| Formula | Space group | Method | Result |
|---|---|---|---|
| Ag2Ca3Pd7 | R-3m | r²SCAN | avg. Bader charge (Ca) 1.42 e; avg. Bader charge (Pd) -0.56 e; avg. Bader charge (Ag) -0.17 e |
| AsCa2P | R3m | r²SCAN+rVV10 shifted to the HSE06 gap | calculated absorption edge offset above Eg 0.64 eV; direct optical absorption onset E_onset at 10 μm⁻¹ 2.13 eV; limiting efficiency of a 0.5-micrometre-thick solar cell based on the direct absorption spectrum 11.1 % |